Computed values

tetragonal BaSrTi2O6 (110) [perovskite (100)]/orthorhombic ZnSb (100) interface, fit 2 by r2SCAN+rVV10 => work of separation per unit area 0.439 J/m^2, minimum interfacial distance 1.99 angstrom, interface dipole potential -0.814 eV
orthorhombic SrH2 (011)/zinc-blende ZnTe (110) interface by r2SCAN+rVV10 => work of separation per unit area 0.849 J/m^2, minimum interfacial distance 1.64 angstrom, interface dipole potential -0.930 eV
P-3m1 HfS2(0001) on R-3 Te4O9(0001) by r2SCAN+rVV10 => work of separation per unit area 0.288 J/m^2, minimum interfacial distance 3.17 angstrom, interface dipole potential 0.0395 eV
cubic SrMg (110)/fcc Ni (111) interface, fit 2 by r2SCAN+rVV10 => work of separation per unit area 2.46 J/m^2, minimum interfacial distance 2.52 angstrom, contact potential -2.10 eV
Pnma HfSi(110) on Im-3m W(110) by r2SCAN+rVV10 => work of separation per unit area 4.21 J/m^2, minimum interfacial distance 2.46 angstrom, contact potential -0.876 eV
hexagonal Pm (0001)/α-W (110) interface by r2SCAN+rVV10 => work of separation per unit area 3.34 J/m^2, minimum interfacial distance 2.87 angstrom, contact potential -1.61 eV
C2/m CoGe(100) on P42/mnm GeO2(110) by r2SCAN+rVV10 (remark: this method failed a lab check: work of separation) => work of separation per unit area 1.19 J/m^2
Fm-3m MgSe(100) on Pnma Sr2Si(010), fit 3 by r2SCAN+rVV10 => work of separation per unit area 0.896 J/m^2, minimum interfacial distance 2.54 angstrom, interface dipole potential 0.458 eV
I41/a BaWO4(101) on R-3m Bi2Se3(0001), fit 2 by r2SCAN+rVV10 => work of separation per unit area 0.271 J/m^2, minimum interfacial distance 3.12 angstrom, interface dipole potential -0.463 eV
bcc K (110)/rhombohedral LaAlO3 (11-20) interface by r2SCAN+rVV10 (remark: this method failed a lab check: work of separation) => work of separation per unit area 0.527 J/m^2
cubic BAs (110)/cubic SrTiO3 (110) interface by r2SCAN+rVV10 => work of separation per unit area 1.09 J/m^2, minimum interfacial distance 1.41 angstrom, interface dipole potential 0.964 eV
Cmmm Nb5B6(010) on I4/mmm Ca4Sb2O(001) by r2SCAN+rVV10 (remark: this method failed a lab check: work of separation) => work of separation per unit area 2.14 J/m^2
cubic RbCl (110)/monoclinic InTaO4 (110) interface, fit 2 by r2SCAN+rVV10 => work of separation per unit area 0.579 J/m^2, minimum interfacial distance 2.53 angstrom, interface dipole potential -1.12 eV
cubic GeTe (110)/perovskite PrScO3 (001) interface by r2SCAN+rVV10 => work of separation per unit area 1.07 J/m^2, minimum interfacial distance 1.90 angstrom, interface dipole potential 1.78 eV
orthorhombic MoO3 (100)/rhombohedral NaTmS2 (10-11) interface by r2SCAN+rVV10 => work of separation per unit area 0.352 J/m^2, minimum interfacial distance 2.20 angstrom, interface dipole potential 1.16 eV
R-3c Al2O3(11-23) on F-43m BN(100) by r2SCAN+rVV10 => work of separation per unit area 3.17 J/m^2, minimum interfacial distance 1.46 angstrom, interface dipole potential -1.95 eV